Simulation summary

LAK with a full core hole on r²SCAN geometries gives an O atom (neighbours Ga at 1.92 Å (which has 4 O), Ga at 1.94 Å (4 O), Zn at 1.99 Å (5 O), In at 2.28 Å (6 O); 2.47 Å from the defect) at an O vacancy (charge +2; the missing O was bonded to 2 In and 1 Ga; nearest metals Ga at 2.4 Å, In at 2.5 Å, In at 2.5 Å, Ga at 3.0 Å and Zn at 3.1 Å) in InGaZnO4 (amorphous) (remark: such values missed their lab check; a learned potential made the glass) a shift of the onset of the O K-edge absorption (relative to the same atom without the defect) of -0.33 eV and a shift of the centroid of the O K-edge absorption (relative to the same atom without the defect) of 0.16 eV.